Computed values

Y2Fe2In in Cmmm | HSE06 | calculated electronic band gap 0.0 eV
BaNa6Sb in R-3m, rhombohedral | LAK (remark: doubtful: it includes the strain energy of another functional's geometry) | heat of formation -0.1 eV atom⁻¹
Ru2Ni3Al3Si2 in Amm2, orthorhombic | HSE06 | average volume per atom 12 Å^3/atom
Fe2PtAlC in P4/mmm, tetragonal | LDA (remark: doubtful; without LO-TO splitting) | maximum zone-center phonon frequency (no LO-TO splitting) 647 cm-1
C12H4I4O2S4 in P-1, triclinic | r²SCAN+D4 | calculated electronic band gap 0.0 eV
Al4B3As7 in Imm2, orthorhombic | PET-OMat-S (machine-learned potential) | Debye temperature from elastic constants 456.8 K
MgMnTeO6 in P312, trigonal, at 6 GPa | DD-r²SCANH (remark: not the ground state) | magnetization M 0.3 Bohr magnetons per atom
ordered ZnS0.5Se0.5 in R3m, rhombohedral, at 1.5 GPa | r2SCAN | average volume per atom 21 Å^3/atom